Calculated properties

* ReV (space group R$\bar{3}$m): PET-OMat-S (machine-learned potential) E − E(Imma) 352.3 meV atom⁻¹